First-principles data

compound	symmetry	case	theory	remark	highest zone-center phonon [cm⁻¹]
HfPdCuIn	F-43m	-	PBEsol	without LO-TO splitting	163
AgBiSTe	R3m	-	LDA	without LO-TO splitting	182
NaCa2BiO	P4/mmm	-	PET-OMAD-S+D3(BJ) (machine-learned potential)	without LO-TO splitting	363
NaBiHf2O6	Imm2	+2% uniaxial strain along [001], other dimensions held	HISS+SOC	without LO-TO splitting	824
HfAg2	P6/mmm	-	PBEsol	without LO-TO splitting	191
CsNbO3	R3m	-	MACE-MPA-0 (machine-learned potential)	without LO-TO splitting	646
Cs3CuF6	P-1	pressure: 6 GPa	r2SCAN	without LO-TO splitting	547
Cs3FBr2	P-3m1	-	SevenNet-0 (machine-learned potential)	without LO-TO splitting	149
GaBiS2	P2/c	-	PBEsol	without LO-TO splitting	344
NaTi2BiO6	R3	-	PBEsol	without LO-TO splitting	799
Nb3IrNi2	P4/mmm	-	PET-OMat-S (machine-learned potential)	without LO-TO splitting	217
ordered In0.5Al0.5P	R3m	under biaxial strain of +2% in the (11-20) plane	PBEsol	without LO-TO splitting	420
tetragonal SrHfO3	I4/mcm	+3% biaxial strain in the (100) plane	r2SCAN	without LO-TO splitting	787
MoPt2	Immm	under uniaxial strain of -3% in the [010] direction	HSE06	without LO-TO splitting	193
ScAsO3	R3m	-	PBEsol	without LO-TO splitting	732
L12 ZrAl3	Pm-3m	at 6 GPa	PBEsol	without LO-TO splitting	357